DFT results

Formula; Symmetry; System; Method; Remark; Work function [eV]
Ta-Ga compound Ta5Ga3; -; film, in (100) orientation,, about 10 Å thick, with Ge for the outermost Ga; DFT-r2SCAN; -; 4.45
CaTi2Ga4; I4/mmm; (100) surface, 10.2 Å film; DFT-r2SCAN; -; 4.50
D024 ZrPd3; P63/mmc; (0001) face, 11.5 Å film; DFT-r2SCAN; -; 4.66
BaRuZnP; P4/nmm; (100) surface, 7.9 Å film; r²SCAN+SOC; -; 2.78
AgIn2AsSe2; I-4m2; (100) face, 10.7 Å film; r²SCAN+D3(BJ)-ATM; -; 4.67
Ag2MnCr2S6 (silver manganese chromium sulfide); C2/m; (010) face, 5.1 Å film; PBEsol+SOC; -; 5.12
V5RhPt4; P4/mmm; (110) surface, 5.7 Å film; DFT-PBEsol; -; 4.81
Ti2VSi2Ge; Cmmm; (010) surface, 4.3 Å film; DFT-HSE06; -; 3.70
Ba-Mg-Au compound BaMg2Au; Cmcm; (001) face, 16.8 Å film; PBEsol+D3; -; 3.24
Co5Pt2; C2/m; (001) surface, 17.1 Å film; DFT-PBEsol; -; 4.71
Au-Ga-Sn compound Au8Ga3Sn2; C2/m; (100) face, 20.0 Å film; DFT-HSE06; -; 4.43
Pd-Au compound Pd4Au5; -; film, in (001) orientation,, about 12 Å thick ({100} on the underlying cubic axes); DFT-HSE06; -; 5.15
platinum monosilicide; -; film, in (101) orientation,, about 8 Å thick, with Co for the outermost Pt; DFT-HSE06; -; 4.10
Mg-Rh-Zn compound MgRh2Zn2; P4/mbm; (100) face, 3.4 Å film; r²SCAN+SOC; -; 4.30
Mg-Y-Sc compound MgYSc; P4/nmm; (001) face, 13.8 Å film; v2-sregTM; -; 2.96
BaRuIrAs2; -; (100) film, about 8 Å thick; MGGAC; -; 3.93
NbWSnS6 (niobium tungsten tin sulfide); -; isolated sheet; DFT-PBEsol; -; 5.81
WTi2VC4 (tungsten titanium vanadium carbide); C2/m; (010) face, 7.5 Å film; HSEsol; -; 4.13
SrIr4Ga2Ge4; -; (001) film, about 9 Å thick (on the ordered crystal's own axes), with Sn for the outermost Ge; DFT-PBEsol; -; 4.64
RbGeVCl6; P312; (11-20) face, 9.8 Å film; DFT (LDA); -; 5.02
δ′-Ti2N; I41/amd; (101) surface, 11.2 Å film; DFT-PBEsol; -; 2.86
Rh-In compound RhIn2; I4/mcm; (101) face, 10.7 Å film; DFT-HSE06; -; 4.36
Au-In compound Au3In; Pmmn; (001) face, 10.3 Å film; DFT-HSE06; doubtful; 4.87
SrLaCu2As2; P-3m1; (11-20) surface, 6.2 Å film; DFT-HSE06; -; 3.01
Ba2Pt6GaAs (barium platinum gallium arsenide); R-3m; (11-20) face, 6.7 Å film; r²SCAN+SOC; -; 4.28
Y3PtZn3Si2 (yttrium platinum zinc silicide); P-62m; (10-10) face, 17.6 Å film; DFT (LDA); -; 3.25
trivanadium tetrasulfide; C2/m; (110) face, 6.1 Å film; DFT (LDA); not the ground state; 5.12
Li-In compound Li3In2; R-3m; (10-11) face, 7.8 Å film; DFT-PBEsol; -; 3.24
CrMnSe4 (chromium manganese selenide); -; neutral vacant Mn site in a sheet, 36-atom cell; GAM; -; 5.43
CaMgAu2; R-3m; (11-20) surface, 11.6 Å film; DFT (LDA); -; 3.84
Fe-Co-Ni compound Fe3Co2Ni3; P4mm; (110) face, 3.4 Å film; GAM; -; 4.36
CaNiAgGe (calcium nickel silver germanide); P4/nmm; (100) face, 9.8 Å film; DFT-r2SCAN; -; 3.36